First-principles data

MgPd2As [Fm-3m] by PET-OMAD-S (machine-learned potential) => formation energy per atom -0.5 eV atom⁻¹